Simulation summary

HSE06 on r2SCAN geometries gives an H atom (neighbours In at 1.80 Å (which has 4 O); nearest O at 2.76 and 2.79 Å) at interstitial H (charge -1; as H on metal; nearest metals In at 1.8 Å, Ga at 3.0 Å, Ga at 3.0 Å, In at 3.0 Å and Zn at 3.1 Å) in underdense amorphous InGaZnO4 of density 4.75 g/cm³ (remark: such values missed their lab check, which had only other elements; a learned potential made the glass; usually not the lowest form at this charge) a quadrupolar coupling C_Q(²H) of 0.048 MHz and a η (EFG) of 0.09. LAK on r2SCAN geometries gives an H atom (neighbours Zn at 1.79 Å (which has 3 O), In at 1.92 Å (4 O); nearest O at 2.84 and 2.86 Å) at an O vacancy holding one H (charge +1; as H on metal; the missing O was bonded to 1 In and 2 Zn; nearest metals Zn at 1.9 Å, In at 2.1 Å, Zn at 2.4 Å, Zn at 3.0 Å and Zn at 3.0 Å) in amorphous In-Ga-Zn oxide (In:Ga:Zn = 1:3:6) (remark: such values missed their lab check, which had only other elements; a learned potential made the glass) a quadrupolar coupling C_Q(²H) of 0.035 MHz and a η (EFG) of 0.75. DFT-r2SCAN gives an H atom (neighbours Ga at 1.56 Å (which has 3 O), Zn at 1.84 Å (4 O); nearest O at 2.58 and 2.62 Å) at an O vacancy holding one H (charge +1; as H on metal; the missing O was bonded to 2 Ga and 1 Zn; nearest metals Ga at 1.7 Å, Zn at 1.9 Å, Ga at 2.1 Å, Ga at 2.9 Å and In at 3.5 Å) in amorphous phase of In-Ga-Zn-O with 1:3:2 cation stoichiometry (remark: such values missed their lab check, which had only other elements; a learned potential made the glass) a quadrupolar coupling C_Q(²H) of 0.089 MHz and a η (EFG) of 0.16. LAK on r2SCAN geometries gives an H atom (of a hydroxyl; nearest O at 0.981 and 1.88 Å; its O has In at 2.12 Å (which has 5 O), In at 2.17 Å (5 O)) at interstitial H (charge -1; as a hydroxyl; nearest metals In at 2.5 Å, In at 2.6 Å, In at 2.8 Å, Zn at 2.8 Å and Ga at 3.0 Å) in amorphous phase of In-Ga-Zn-O with 1:1:2 cation stoichiometry (remark: such values missed their lab check, which had only other elements; a learned potential made the glass; metals trap two of the electrons, and in HSE06 such forms are almost never as stable as charge +1; includes a lasting rearrangement of the glass) a quadrupolar coupling C_Q(²H) of 0.243 MHz and a η (EFG) of 0.06. DFT-r2SCAN gives an H atom (of a hydroxyl; nearest O at 0.981 and 2.02 Å; its O has Ga at 1.90 Å (which has 5 O), Zn at 1.96 Å (4 O)) at interstitial H (charge -1; as a hydroxyl; nearest metals Zn at 2.4 Å, Ga at 2.5 Å, Zn at 3.0 Å, In at 3.2 Å and Ga at 3.3 Å) in amorphous phase of In-Ga-Zn-O with 4:2:3 cation stoichiometry (remark: such values missed their lab check, which had only other elements; a learned potential made the glass; it may ionize in a larger cell; metals trap two of the electrons, and in HSE06 such forms are almost never as stable as charge +1; includes a lasting rearrangement of the glass) a quadrupolar coupling C_Q(²H) of 0.249 MHz and a η (EFG) of 0.08. HSE06 on r2SCAN geometries gives an H atom (neighbours In at 1.78 Å (which has 4 O); nearest O at 2.58 and 2.73 Å) at interstitial H (charge -1; as H on metal; nearest metals In at 1.8 Å, In at 2.6 Å, In at 3.2 Å, In at 3.4 Å and Ga at 3.4 Å) in amorphous phase of In-Ga-Zn-O with 1:2:1 cation stoichiometry (remark: such values missed their lab check, which had only other elements; a learned potential made the glass; usually not the lowest form at this charge) a quadrupolar coupling C_Q(²H) of 0.049 MHz and a η (EFG) of 0.10.